{"compound": "InGa2NpI6", "space_group": "R3, #146", "method": "r2SCAN+U", "other spins edge below the valence band top [eV]": 0.11, "other spins edge above the conduction band bottom [eV]": 0.60}
{"compound": "Cs2CdH2Br6", "space_group": "C2/m", "method": "r2SCAN", "r2SCAN gap without the coupling [eV]": 3.24}
{"compound": "MgTiZnIn", "space_group": "Pmmm, #47", "method": "r2SCAN", "permittivity at 633 nm (ε1)": 2.9, "permittivity at 633 nm (ε2)": 22}
{"compound": "Sc3TiAs4", "space_group": "Cmmm, #65", "method": "r2SCAN", "formation energy [eV per atom]": -1.4}
{"compound": "NaSbTeSe", "space_group": "R3m, #160", "method": "r2SCAN+rVV10", "hole mass (in the ab plane) [m_e]": 0.54, "hole mass (along c) [m_e]": 1.7}
{"compound": "FrMnBr3", "space_group": "P6_3/mmc, #194", "method": "r2SCAN+U+rVV10 shifted to the HSE06 gap", "onset of direct absorption at 1 per μm [eV]": 4.77, "calculated onset above band gap [eV]": 0.05, "onset of direct absorption at 10 per μm [eV]": 4.92, "direct absorption at 589 nm [per μm]": 0.00, "efficiency of an ideal solar cell 0.5 μm thick by direct absorption [%]": 0.0}
{"compound": "K2AgNbS4", "space_group": "Fddd, #70", "method": "r2SCAN+rVV10", "hole mass (along a) [m_e]": 0.93, "hole mass (along c) [m_e]": 1.1, "hole mass (along b) [m_e]": 4.3}
{"compound": "Pd2AgZn3", "space_group": "P4/mmm, #123", "method": "r2SCAN", "field gradient Vzz (Pd) [×10²¹ V/m²]": 3.51, "field gradient's asymmetry (Pd)": 0.00, "quadrupole coupling size (Pd) [MHz]": 55.9, "highest NQR line (Pd) [MHz]": 16.8, "field gradient Vzz (Ag) [×10²¹ V/m²]": 2.94, "field gradient's asymmetry (Ag)": 0.00}